Simulation summary

rhombohedral BiCd<sub>2</sub>SbO<sub>6</sub> [No. 148] by r²SCAN+rVV10 → heat of formation -1.44 eV atom⁻¹